Calculations on As10Te3 [#166] with rev-vdW-DF2 yield a volume of 24 Å³/atom. With WC, we obtain for Ga6PSb5 [Pmmm] (remark: doubtful: it includes the strain energy of another functional's geometry) an energy of formation of 0.1 eV/atom. With PBEsol, we obtain for pyrite-type SiN2 (+2.4% [001] uniaxial strain, lateral dimensions fixed) a mean electron mass of 0.62 m_e. Calculations on Sn3Se2Te [#164] with rev-vdW-DF2 yield a bulk modulus of 48 GPa. With HSE06, we obtain for Pt6Mn5Fe [#12] (remark: not the ground state; doubtful: it includes the strain energy of another functional's geometry) an energy of formation of -0.5 eV/atom. With r2SCAN, we obtain for Ga3Al2As5 [#119] ((001)-plane biaxial strain: +2%) a volume of 23 Å³/atom. Calculations on CaPdGa4 [#63] with PBEsol yield a volume of 18 Å³/atom. Calculations on ZrTiTa2N4 [#25] with r2SCAN yield a volume of 11 Å³/atom. Calculations on YSc3O6 [#148] with MS-B86bl yield a volume of 14 Å³/atom. Calculations on Ba2RuZnO6 [#225] with HSE06 (remark: not the ground state) yield an energy of formation of -1.8 eV/atom. With HSE06, we obtain for PtGeNiSi3 [#6] a computed band gap of 0.0 eV. With MACE-MPA-0 (machine-learned potential), we obtain for ZrTaMo6 [Amm2] a shear modulus (Hill average) of 89.06 GPa, a Young's modulus (Hill average) of 240.6 GPa, a Poisson's ratio (Hill average) of 0.351, a longitudinal speed of sound in a polycrystal of 6.054 km/s, a transverse speed of sound in a polycrystal of 2.903 km/s and an elastic Debye temperature of 380.6 K. Calculations on LiSbS2 [#62] with r2SCAN+D3(BJ) yield a median energy of the optical transitions of 4.555 eV. Calculations on RhAl [#198] (keeping the PtAl lattice) with PBEsol+DMFT yield a largest lasting moment of a d shell in the paramagnet of 0.000 μB, a largest instantaneous moment of a d shell of 1.141 μB and a mass enhancement of the quasiparticles of 1.088. With HSE03, we obtain for Y5CoHg4 [#123] (at 1 gigapascals) a density of states within about 0.2 eV of the Fermi level of 0.558 states/eV per atom, a spin polarisation near the Fermi level of 0.31 % and a largest spin moment on one atom of 1.795 μB. With TASK, we obtain for Al2SSe2 [#9] (+1% [001] uniaxial strain, lateral dimensions fixed) a computed smallest direct gap of 4.523 eV. Calculations on Cd3Mg2STe4 [#8] with HSE06 yield a density of 4.761 g/cm³, a mean distance to the nearest neighbour of 2.688 Å, a lattice constant a of 14.96 Å, a lattice constant b of 4.518 Å, a lattice constant c of 11.03 Å and a β of the conventional cell of 119.7 °. Calculations on NaCdF3 [#161] with HSE06 yield a computed smallest direct gap of 5.513 eV. With HSE06, we obtain for Sr4Sb2Se [#139] a volume of 39 Å³/atom. With N12, we obtain for SrIrPdO6 [#149] a volume of 14 Å³/atom. Calculations on Pu2InSi [P4/mmm] with PET-OMat-S (machine-learned potential) (remark: not the ground state) yield an elastic constant C44 of 59.65 GPa, a highest zone-centre vibration of the computed cell of 210.3 cm⁻¹, a Poisson's ratio (Hill average) of 0.347, a longitudinal speed of sound in a polycrystal of 2.749 km/s, a transverse speed of sound in a polycrystal of 1.330 km/s and an elastic Debye temperature of 156.7 K. Calculations on InAl4P4Sb [Imm2] with PBEsol yield a transverse speed of sound in a polycrystal of 3.303 km/s and an elastic Debye temperature of 386.2 K. With r2SCAN+rVV10, we obtain for SrTi2HfO6 [P4/mmm] a computed band gap of 0.0 eV. With HSE06, we obtain for kesterite Cu2ZnSnS4 a lattice constant a of 5.448 Å, a lattice constant c of 10.87 Å, a density of 4.524 g/cm³, a mean distance to the nearest neighbour of 2.343 Å, a shortest distance from S to its first shell of neighbours of 2.329 Å and a longest distance from S to its first shell of neighbours of 2.416 Å. Experimentally, it has a = 5.43, c = 10.845 Å (kesterite, 300 K) and a density of 4.49 g/cm³ (tetragonal, directly measured density).